Computed values

CrRb$_2$S$_4$Zn [Fddd]
functional: HSE06
calculated E$_{gap}$: 2.35 eV